Relaxed structures from a DFT study of a Ga vacancy near the interface of pseudomorphic Al0.5Ga0.5N on GaN(0001)

They can include metastable forms and reference structures, such as a clean host or a free molecule. Learned potentials proposed many of the starting structures, and made any amorphous part.

A periodic cell (Al80Ga239N320, charge +1), relaxed in HSE06:
639
Lattice="12.7344 11.0283 0 -12.7344 11.0283 0 0 0 25.6158" pbc="T T T"
N 0.001 1.84 0.727
N -4.778 4.594 0.681
N -1.591 4.597 0.726
N 1.588 4.595 0.684
N 4.776 4.597 0.731
N -6.37 7.351 0.684
N -3.183 7.354 0.727
N -0.003 7.352 0.682
N 3.184 7.354 0.727
N 6.364 7.351 0.683
N -11.141 10.111 0.727
N -7.962 10.108 0.685
N -4.774 10.11 0.73
N -1.595 10.109 0.683
N 1.592 10.111 0.726
N 4.772 10.108 0.681
N 7.96 10.111 0.726
N 11.14 10.109 0.682
N -9.554 12.866 0.685
N -6.366 12.868 0.725
N -3.186 12.866 0.686
N 0.001 12.868 0.727
N 3.181 12.865 0.681
N 6.368 12.868 0.725
N 9.548 12.866 0.681
N -4.778 15.623 0.686
N -1.59 15.625 0.729
N 1.589 15.622 0.682
N 4.777 15.625 0.726
N -3.182 18.382 0.728
N -0.003 18.38 0.682
N 3.185 18.382 0.727
Ga -3.19 3.673 1.336
Ga 3.176 3.674 1.341
Ga -4.781 6.429 1.338
Ga 1.585 6.432 1.338
Ga -6.374 9.186 1.341
Ga -0.005 9.188 1.337
Ga 6.361 9.189 1.337
Ga -7.966 11.945 1.34
Ga -1.596 11.944 1.34
Ga 4.77 11.945 1.336
Ga 11.136 11.945 1.337
Ga 7.963 11.951 1.349
Ga -3.188 14.703 1.341
Ga 3.178 14.701 1.336
Ga 6.371 14.707 1.349
Ga -4.781 17.462 1.34
Ga 1.586 17.458 1.337
Ga -0.007 20.216 1.338
Ga 0.003 3.68 1.352
Ga -1.587 6.436 1.351
Ga 4.779 6.439 1.353
Ga -9.548 9.192 1.353
Ga -3.178 9.192 1.353
Ga 3.188 9.195 1.35
Ga 9.555 9.195 1.351
Ga -11.14 11.95 1.353
Ga -4.771 11.951 1.354
Ga 1.597 11.95 1.35
Ga -6.363 14.708 1.354
Ga 0.006 14.708 1.352
Ga -1.587 17.466 1.352
Ga 4.779 17.463 1.351
N -3.186 3.675 3.295
N 0.001 3.678 3.305
N 3.181 3.675 3.298
N -4.778 6.432 3.296
N -1.591 6.435 3.304
N 1.589 6.433 3.297
N 4.776 6.435 3.306
N -9.55 9.192 3.305
N -6.37 9.19 3.298
N -3.183 9.192 3.306
N -0.003 9.19 3.296
N 3.184 9.192 3.304
N 6.364 9.19 3.296
N 9.552 9.192 3.304
N -11.142 11.949 3.305
N -7.961 11.947 3.297
N -4.775 11.949 3.306
N -1.595 11.946 3.298
N 1.593 11.949 3.304
N 4.773 11.946 3.295
N 7.96 11.949 3.303
N 11.14 11.947 3.296
N -6.366 14.705 3.306
N -3.186 14.704 3.299
N 0.001 14.706 3.305
N 3.181 14.703 3.296
N 6.368 14.706 3.303
N -4.778 17.461 3.298
N -1.591 17.463 3.305
N 1.589 17.461 3.296
N 4.776 17.463 3.305
N -0.003 20.218 3.296
Ga -0.003 1.838 3.933
Ga -4.776 4.595 3.935
Ga -1.594 4.595 3.933
Ga 1.591 4.596 3.937
Ga 4.773 4.595 3.935
Ga -6.367 7.352 3.937
Ga -3.186 7.351 3.933
Ga 0 7.353 3.936
Ga 3.181 7.353 3.933
Ga 6.367 7.354 3.937
Ga -11.145 10.109 3.934
Ga -7.959 10.11 3.938
Ga -4.777 10.109 3.935
Ga -1.591 10.11 3.937
Ga 1.59 10.109 3.933
Ga 4.775 10.111 3.935
Ga 7.957 10.11 3.932
Ga 11.142 10.11 3.936
Ga -9.551 12.867 3.938
Ga -6.369 12.866 3.936
Ga -3.183 12.867 3.938
Ga -0.001 12.866 3.933
Ga 3.184 12.867 3.935
Ga 6.365 12.866 3.932
Ga 9.55 12.867 3.935
Ga -4.775 15.625 3.938
Ga -1.593 15.624 3.934
Ga 1.593 15.624 3.936
Ga 4.774 15.622 3.932
Ga -3.185 18.381 3.933
Ga 0 18.381 3.936
Ga 3.182 18.38 3.933
N -0.002 1.838 5.891
N -4.776 4.595 5.892
N -1.593 4.595 5.891
N 1.591 4.595 5.894
N 4.774 4.595 5.893
N -6.368 7.353 5.893
N -3.185 7.352 5.891
N -0.001 7.353 5.893
N 3.182 7.352 5.891
N 6.366 7.353 5.894
N -11.144 10.109 5.892
N -7.96 10.11 5.894
N -4.777 10.109 5.893
N -1.593 10.11 5.894
N 1.59 10.109 5.891
N 4.774 10.11 5.892
N 7.957 10.109 5.891
N 11.142 10.11 5.893
N -9.551 12.867 5.894
N -6.369 12.866 5.893
N -3.185 12.867 5.894
N -0.001 12.866 5.891
N 3.183 12.867 5.892
N 6.366 12.866 5.89
N 9.55 12.867 5.892
N -4.776 15.624 5.894
N -1.593 15.623 5.892
N 1.591 15.624 5.893
N 4.774 15.623 5.891
N -3.185 18.381 5.892
N -0.001 18.381 5.893
N 3.182 18.38 5.891
Ga -3.185 3.676 6.525
Ga -0.002 3.676 6.525
Ga 3.182 3.677 6.526
Ga -4.776 6.433 6.525
Ga -1.593 6.433 6.525
Ga 1.591 6.434 6.525
Ga 4.774 6.434 6.525
Ga -9.553 9.19 6.525
Ga -6.368 9.19 6.526
Ga -3.185 9.19 6.525
Ga 0 9.19 6.525
Ga 3.182 9.191 6.525
Ga 6.366 9.191 6.525
Ga 9.549 9.191 6.525
Ga -11.145 11.947 6.525
Ga -7.96 11.948 6.527
Ga -4.777 11.947 6.526
Ga -1.592 11.948 6.526
Ga 1.591 11.947 6.525
Ga 4.775 11.948 6.525
Ga 7.957 11.947 6.524
Ga 11.141 11.948 6.525
Ga -6.369 14.705 6.527
Ga -3.184 14.705 6.526
Ga -0.001 14.704 6.525
Ga 3.183 14.704 6.525
Ga 6.366 14.704 6.524
Ga -4.776 17.462 6.526
Ga -1.593 17.462 6.525
Ga 1.591 17.462 6.525
Ga 4.774 17.461 6.524
Ga -0.001 20.219 6.525
N -3.185 3.676 8.482
N -0.002 3.676 8.484
N 3.182 3.676 8.484
N -4.776 6.433 8.482
N -1.593 6.433 8.485
N 1.59 6.434 8.482
N 4.774 6.433 8.486
N -9.553 9.19 8.485
N -6.368 9.19 8.484
N -3.185 9.19 8.486
N -0.001 9.19 8.482
N 3.182 9.19 8.485
N 6.366 9.191 8.482
N 9.549 9.19 8.485
N -11.144 11.947 8.485
N -7.96 11.948 8.485
N -4.777 11.947 8.487
N -1.593 11.948 8.483
N 1.591 11.947 8.484
N 4.774 11.947 8.482
N 7.957 11.947 8.484
N 11.141 11.947 8.482
N -6.369 14.704 8.487
N -3.185 14.705 8.484
N -0.001 14.704 8.484
N 3.183 14.704 8.482
N 6.366 14.704 8.484
N -4.776 17.462 8.483
N -1.593 17.462 8.485
N 1.591 17.461 8.482
N 4.774 17.461 8.484
N -0.001 20.219 8.482
Ga -0.003 1.838 9.116
Ga -4.776 4.595 9.114
Ga -1.595 4.594 9.116
Ga 1.59 4.596 9.113
Ga 4.773 4.595 9.117
Ga -6.368 7.351 9.113
Ga -3.186 7.35 9.116
Ga -0.001 7.353 9.114
Ga 3.18 7.352 9.116
Ga 6.367 7.354 9.113
Ga -11.146 10.108 9.116
Ga -7.96 10.109 9.114
Ga -4.778 10.108 9.117
Ga -1.591 10.109 9.113
Ga 1.59 10.109 9.117
Ga 4.775 10.11 9.114
Ga 7.956 10.109 9.117
Ga 11.142 10.11 9.114
Ga -9.552 12.867 9.114
Ga -6.37 12.866 9.118
Ga -3.183 12.867 9.114
Ga -0.001 12.866 9.116
Ga 3.184 12.867 9.114
Ga 6.365 12.865 9.117
Ga 9.55 12.867 9.114
Ga -4.776 15.625 9.114
Ga -1.593 15.624 9.115
Ga 1.592 15.624 9.114
Ga 4.773 15.622 9.116
Ga -3.185 18.381 9.116
Ga 0 18.381 9.114
Ga 3.181 18.379 9.116
N -0.005 1.837 11.077
N -4.775 4.595 11.072
N -1.597 4.593 11.077
N 1.591 4.597 11.071
N 4.772 4.594 11.08
N -3.188 7.349 11.077
N -6.367 7.351 11.071
N 0 7.353 11.072
N 3.179 7.351 11.077
N 6.368 7.355 11.071
N -11.147 10.107 11.077
N -7.959 10.11 11.074
N -4.779 10.108 11.08
N -1.59 10.11 11.071
N 1.588 10.108 11.078
N 4.776 10.11 11.072
N 7.955 10.108 11.078
N 11.143 10.111 11.072
N -9.551 12.867 11.074
N -6.371 12.865 11.082
N -3.183 12.867 11.074
N -0.003 12.865 11.077
N 3.185 12.867 11.072
N 6.363 12.864 11.077
N 9.551 12.867 11.072
N -4.775 15.625 11.074
N -1.594 15.623 11.076
N 1.593 15.624 11.072
N 4.772 15.621 11.077
N -3.186 18.38 11.077
N 0.001 18.382 11.072
N 3.18 18.378 11.077
Ga -3.188 3.674 11.713
Ga -0.001 3.677 11.701
Ga 3.177 3.676 11.708
Ga -4.779 6.43 11.712
Ga -1.591 6.433 11.702
Ga 1.587 6.433 11.712
Ga 4.775 6.438 11.699
Ga -9.553 9.189 11.7
Ga -6.372 9.185 11.707
Ga -3.181 9.189 11.698
Ga -0.003 9.188 11.713
Ga 3.184 9.192 11.702
Ga 6.363 9.19 11.713
Ga 9.551 9.192 11.702
Ga -11.145 11.947 11.7
Ga -7.964 11.945 11.711
Ga -4.774 11.948 11.701
Ga -1.592 11.944 11.709
Ga 1.593 11.948 11.701
Ga 4.772 11.946 11.713
Ga 7.959 11.948 11.702
Ga 11.138 11.946 11.712
Ga -6.367 14.706 11.701
Ga -3.184 14.705 11.707
Ga 0.002 14.705 11.701
Ga 3.18 14.702 11.713
Ga 6.367 14.704 11.702
Ga -4.779 17.464 11.71
Ga -1.591 17.463 11.701
Ga 1.588 17.459 11.712
Ga 4.775 17.46 11.701
Ga -0.005 20.217 11.713
N -3.215 3.658 13.682
N 0.028 3.694 13.658
N 3.148 3.66 13.677
N -4.806 6.414 13.682
N 1.56 6.417 13.682
N -1.562 6.45 13.658
N 4.804 6.455 13.656
N -9.524 9.206 13.656
N -6.399 9.168 13.677
N -3.151 9.206 13.655
N -0.031 9.173 13.682
N 3.213 9.209 13.658
N 6.336 9.173 13.682
N 9.58 9.209 13.658
N -7.991 11.93 13.688
N -1.62 11.929 13.679
N 4.745 11.929 13.682
N 11.11 11.93 13.681
N -11.116 11.964 13.656
N -4.746 11.965 13.665
N 1.623 11.965 13.658
N 7.988 11.965 13.658
N -6.338 14.722 13.665
N -3.211 14.69 13.675
N 0.031 14.722 13.658
N 3.153 14.686 13.681
N 6.397 14.721 13.658
N -4.806 17.448 13.679
N 1.56 17.443 13.681
N -1.561 17.48 13.658
N 4.804 17.477 13.658
N -0.032 20.201 13.682
Al -3.177 12.87 14.247
Al -4.77 15.629 14.248
Ga -0.002 1.84 14.272
Al -4.778 4.592 14.261
Ga -1.593 4.596 14.273
Al 1.585 4.597 14.259
Ga 4.768 4.603 14.26
Al -6.37 7.346 14.259
Ga -3.182 7.35 14.272
Al -0.003 7.352 14.26
Ga 3.183 7.356 14.273
Al 6.365 7.354 14.26
Ga -11.143 10.11 14.272
Al -7.963 10.1 14.251
Ga -4.773 10.099 14.259
Al -1.593 10.108 14.259
Ga 1.593 10.111 14.273
Al 4.773 10.109 14.261
Ga 7.96 10.112 14.274
Al 11.14 10.11 14.26
Al -9.561 12.869 14.251
Ga -6.368 12.867 14.262
Ga 0.005 12.868 14.271
Al 3.183 12.865 14.261
Ga 6.368 12.867 14.274
Al 9.547 12.865 14.261
Ga -1.586 15.627 14.272
Al 1.591 15.622 14.26
Ga 4.777 15.622 14.274
Ga -3.18 18.385 14.272
Al -0.001 18.38 14.26
Ga 3.184 18.378 14.272
N -7.991 10.083 16.149
N -9.59 12.853 16.149
N -3.208 12.855 16.144
N -4.798 15.608 16.145
N 0.025 1.856 16.233
N -4.809 4.575 16.159
N -1.566 4.612 16.234
N 1.555 4.578 16.159
N 4.795 4.614 16.221
N -6.401 7.33 16.159
N -0.035 7.335 16.159
N 6.335 7.332 16.16
N -3.157 7.367 16.233
N 3.21 7.37 16.234
N -11.113 10.127 16.235
N -4.75 10.117 16.219
N -1.627 10.092 16.16
N 1.619 10.126 16.234
N 4.742 10.09 16.159
N 7.987 10.125 16.234
N 11.11 10.092 16.158
N 3.152 12.847 16.158
N 9.516 12.847 16.158
N 0.031 12.884 16.233
N 6.395 12.882 16.234
N -1.561 15.642 16.235
N 1.56 15.604 16.158
N 4.804 15.638 16.234
N -3.153 18.399 16.233
N -0.031 18.363 16.159
N 3.212 18.394 16.233
N -6.34 12.882 16.26
Al -4.761 11.944 16.735
Al -6.362 14.719 16.737
Ga -3.195 3.67 16.8
Al 0 3.68 16.795
Ga 3.168 3.674 16.791
Ga -4.785 6.424 16.799
Al -1.588 6.435 16.795
Ga 1.58 6.431 16.799
Al 4.777 6.44 16.792
Al -9.55 9.188 16.791
Ga -6.378 9.178 16.791
Al -3.178 9.19 16.791
Ga -0.009 9.186 16.8
Al 3.188 9.195 16.795
Ga 6.357 9.187 16.801
Al 9.556 9.196 16.795
Ga -7.974 11.939 16.756
Ga -1.595 11.944 16.795
Ga 4.767 11.942 16.801
Ga 11.129 11.943 16.799
Al -11.145 11.951 16.791
Al 1.599 11.95 16.795
Al 7.962 11.95 16.797
Ga -3.188 14.703 16.793
Al 0.008 14.708 16.794
Ga 3.175 14.697 16.8
Al 6.371 14.705 16.797
Ga -4.781 17.462 16.795
Al -1.585 17.467 16.794
Ga 1.582 17.454 16.798
Al 4.779 17.46 16.795
Ga -0.011 20.214 16.8
N -4.52 11.843 18.616
N -6.33 14.977 18.621
N 0.029 3.697 18.692
N -1.558 6.451 18.692
N 4.803 6.461 18.692
N -9.531 9.19 18.691
N -3.147 9.201 18.691
N 3.216 9.213 18.692
N 9.585 9.216 18.691
N -8.232 11.789 18.684
N -11.133 11.966 18.691
N 1.632 11.966 18.691
N 7.99 11.967 18.692
N 0.038 14.724 18.692
N 6.401 14.722 18.692
N -1.555 17.485 18.692
N 4.807 17.476 18.692
N -3.217 3.657 18.762
N 3.14 3.665 18.761
N -4.806 6.41 18.761
N 1.557 6.419 18.761
N -6.4 9.159 18.76
N -0.033 9.173 18.762
N 6.334 9.173 18.762
N -1.605 11.931 18.76
N 4.745 11.928 18.761
N 11.103 11.93 18.76
N -3.205 14.693 18.762
N 3.152 14.684 18.762
N 1.556 17.437 18.76
N -4.796 17.46 18.761
N -0.034 20.201 18.762
Ga -0.016 1.847 19.334
Al -4.782 4.586 19.331
Ga -1.59 4.599 19.332
Al 1.569 4.603 19.332
Al -6.373 7.329 19.332
Ga -3.173 7.343 19.333
Al -0.01 7.352 19.331
Ga 3.181 7.369 19.333
Al 6.362 7.355 19.331
Ga -11.142 10.11 19.333
Al -1.595 10.106 19.331
Ga 1.599 10.116 19.332
Al 4.769 10.108 19.331
Ga 7.965 10.117 19.332
Al 11.136 10.11 19.331
Ga 0.028 12.874 19.333
Al 3.183 12.862 19.331
Ga 6.374 12.87 19.332
Al 9.539 12.863 19.331
Ga -1.564 15.64 19.334
Al 1.59 15.617 19.331
Ga 4.784 15.621 19.332
Ga -3.163 18.402 19.333
Al -0.004 18.379 19.331
Ga 3.184 18.363 19.334
Ga 4.731 4.624 19.355
Al -7.974 10.027 19.353
Ga -4.774 10.058 19.354
Al -9.629 12.896 19.353
Al -3.125 12.897 19.356
Al -4.72 15.661 19.357
N -4.812 4.574 21.224
N 1.554 4.577 21.225
N -6.403 7.33 21.224
N -0.038 7.333 21.224
N 6.332 7.332 21.224
N -7.994 10.077 21.23
N -1.629 10.09 21.224
N 4.739 10.089 21.224
N 11.108 10.091 21.224
N 3.149 12.846 21.224
N 9.513 12.846 21.224
N -9.597 12.854 21.23
N -3.211 12.852 21.231
N -4.802 15.61 21.232
N 1.557 15.602 21.224
N -0.034 18.361 21.224
N 0.025 1.857 21.294
N -1.563 4.613 21.293
N 4.796 4.621 21.299
N -3.154 7.366 21.293
N 3.21 7.373 21.293
N -11.112 10.128 21.294
N -4.745 10.117 21.298
N 1.62 10.129 21.293
N 7.989 10.127 21.293
N 0.034 12.885 21.294
N 6.397 12.883 21.293
N -1.56 15.642 21.295
N 4.806 15.64 21.293
N -3.15 18.402 21.294
N 3.213 18.394 21.294
N -6.342 12.885 21.519
Ga -3.196 3.669 21.864
Al 0 3.681 21.867
Ga 3.163 3.678 21.881
Ga -4.786 6.422 21.866
Al -1.586 6.434 21.866
Ga 1.578 6.431 21.866
Al 4.775 6.452 21.87
Al -9.557 9.182 21.872
Ga -6.377 9.173 21.88
Al -3.169 9.182 21.87
Ga -0.008 9.184 21.864
Al 3.187 9.198 21.866
Ga 6.356 9.19 21.864
Al 9.556 9.199 21.867
Al -11.153 11.948 21.872
Ga -8.017 11.915 21.87
Al -4.72 11.921 21.881
Ga -1.585 11.937 21.871
Ga 4.766 11.942 21.864
Ga 11.126 11.942 21.866
Al 1.601 11.951 21.867
Al 7.962 11.951 21.865
Ga -3.185 14.705 21.882
Al 0.009 14.708 21.868
Ga 3.174 14.697 21.865
Al 6.372 14.706 21.865
Al -6.364 14.769 21.883
Ga -4.781 17.475 21.871
Al -1.584 17.468 21.868
Ga 1.579 17.452 21.866
Al 4.779 17.459 21.867
Ga -0.014 20.212 21.865
N -3.218 3.657 23.822
N 0.034 3.697 23.761
N 3.147 3.658 23.829
N -4.81 6.414 23.823
N 1.557 6.415 23.822
N -1.557 6.454 23.76
N 4.809 6.456 23.762
N -9.517 9.209 23.762
N -6.402 9.169 23.829
N -3.149 9.21 23.761
N -0.035 9.172 23.821
N 3.218 9.212 23.759
N 6.333 9.171 23.821
N 9.586 9.212 23.76
N -8 11.925 23.826
N -1.625 11.929 23.824
N 4.741 11.928 23.821
N 11.107 11.929 23.822
N -11.11 11.968 23.762
N -4.735 11.965 23.768
N 1.627 11.968 23.76
N 7.993 11.968 23.759
N -6.333 14.734 23.769
N -3.216 14.687 23.83
N 0.035 14.725 23.761
N 3.149 14.685 23.822
N 6.402 14.725 23.759
N -4.809 17.445 23.824
N 1.557 17.442 23.823
N -1.557 17.483 23.761
N 4.81 17.482 23.761
N -0.034 20.2 23.822
Ga 0.001 1.843 24.394
Al -4.78 4.592 24.4
Ga -1.589 4.598 24.392
Al 1.583 4.596 24.404
Ga 4.773 4.606 24.402
Al -6.372 7.345 24.404
Ga -3.178 7.352 24.394
Al -0.005 7.351 24.401
Ga 3.186 7.359 24.394
Al 6.363 7.354 24.403
Ga -11.14 10.112 24.395
Al -7.966 10.101 24.407
Ga -4.769 10.104 24.402
Al -1.594 10.107 24.403
Ga 1.597 10.114 24.392
Al 4.771 10.109 24.399
Ga 7.963 10.114 24.391
Al 11.138 10.109 24.401
Al -9.563 12.866 24.408
Ga -6.364 12.87 24.395
Al -3.18 12.868 24.409
Ga 0.009 12.871 24.395
Al 3.181 12.864 24.4
Ga 6.372 12.869 24.391
Al 9.545 12.865 24.4
Al -4.773 15.628 24.41
Ga -1.581 15.63 24.397
Al 1.589 15.621 24.401
Ga 4.781 15.625 24.392
Ga -3.176 18.388 24.395
Al -0.003 18.379 24.401
Ga 3.188 18.38 24.394
